Computed values

CsK5O2I2 (Cmmm, No. 65); r2SCAN+rVV10; conduction-band density-of-states effective mass 0.36 m0; NC (300 K) 5.5e+18 cm^-3; energy difference between the first and second conduction bands 0.40 eV; hole effective mass mp* 1.5 m0; m*_DOS,h 3.3 m0; effective DOS Nv (T = 300 K) 1.5e+20 cm^-3